α-GeTe (R3m) was studied in PBEsol, where its lowest zone-centre optic mode frequency (negative when imaginary) equals 77.44 cm⁻¹.

rhombohedral W₅Mo₃ (R32, rhombohedral) was studied in r²SCAN, where its lowest zone-centre optic mode frequency (negative when imaginary) equals 107.5 cm⁻¹.